Pt at the [1-210](10-12) STGB in hcp Ru (tilt axis [1-210], boundary plane (10-12)) (solute on the Ru site 3.4 Å away from the interface plane, boundary area of 0.69 nm² per solute atom) was studied in r2SCAN meta-GGA (remark: this method missed its lab check), where its segregation energy relative to a substitutional site in bulk Ru (negative = favorable segregation) equals -0.03 eV.